Computed values

With r²SCAN+rVV10, we obtain for the reaction La-O + NH3 → La-NH2 + H-O of one molecule with one La-O bond in non-crystalline La2Si2O7 (at one 2.36 Å bond picked for a low transition state, with the attacked La bonded to 7 O, and the leaving O to 3 La at angles of 109° and 110° to the bond, at the transition state) (remark: a learned potential made the glass; other bonds change too; the attacked bond doesn't fully break) a Bader charge of the attacked La of 2.19 e, a Bader charge of the leaving O of -1.33 e, a Bader charge of the molecule's N of -1.46 e and a Bader charge of the transferred H of 0.53 e.